First-principles data

## melilite-type ZnCa2Ge2O7, conduction-band electrons
r2SCAN with spin–orbit coupling results
largest ratio of power factor to scattering time at room temperature: 2.7 ×10¹⁰ W/(m K² s)
largest ratio of power factor to scattering time at 600 K: 7.3 ×10¹⁰ W/(m K² s)
largest ratio of power factor to scattering time at 900 K: 13 ×10¹⁰ W/(m K² s)

## tetragonal InCuAg2S4 (space group I-4)
DFT (r2SCAN) results
vibrational Helmholtz energy A_vib at 50 K: 31 meV per atom
vibrational Helmholtz energy A_vib at 100 K: 26 meV per atom
vibrational Helmholtz energy A_vib at 200 K: 4 meV per atom
vibrational Helmholtz energy A_vib at 298 K: -29 meV per atom
vibrational Helmholtz energy A_vib at 600 K: -171 meV per atom
vibrational Helmholtz energy A_vib at 1000 K: -419 meV per atom

## trigonal ordered ZnSe0.5S0.5 (space group P3m1)
DFT (r2SCAN) results
combined compliance S11 + S12 (0 K): 6.96 1/TPa
elastic compliance S13 at 0 K: -2.00 1/TPa
elastic compliance S33 at 0 K: 8.46 1/TPa

## tetragonal SnGa4Sb2Se (space group I-42m), valence-band holes
r2SCAN with spin–orbit coupling results
remark: The undoped crystal's own electrons and holes change the coefficient by 10 μV/K or more up to 10¹⁹ per cm³ at 600 K and up to 10¹⁹ at 900 K, and the second set's often at heavier doping and lower temperature too. Those values, of which some even have their sign reversed, hang on the gap, and on giving electrons and holes the same relaxation time. r2SCAN usually makes a gap too narrow. HSE06 gives these bands a gap of 0.59 eV
largest ratio of power factor to scattering time at room temperature: 6.9 ×10¹⁰ W/(m K² s)
largest ratio of power factor to scattering time at 600 K: 25 ×10¹⁰ W/(m K² s)
largest ratio of power factor to scattering time at 900 K: 48 ×10¹⁰ W/(m K² s)

## tetragonal Bi2Ba2O5 (space group P4/mmm)
DFT (r2SCAN) results
remark: has imaginary modes; may be too low, without LO-TO splitting
phonon cutoff frequency: 651 1/cm

## MoRu7 (space group P-6m2)
DFT (r2SCAN) results
bulk resistivity at room temperature: 13.0 μΩ·cm

## rhombohedral ordered Mg0.5Cd0.5O (space group R-3m), at a temperature of 300 K
DFT (r2SCAN) results
third-order anharmonic force in classically sampled thermal configurations as a percent of the harmonic force: 17
Γ_4ph as a percentage of Γ_total for heat-carrying phonons: 8
Wigner coherence term as a percentage of total κ_L: 4

## rhombohedral AgCSO3F3 (space group R-3)
r2SCAN and r2SCAN+rVV10 results
ε_s: 4.5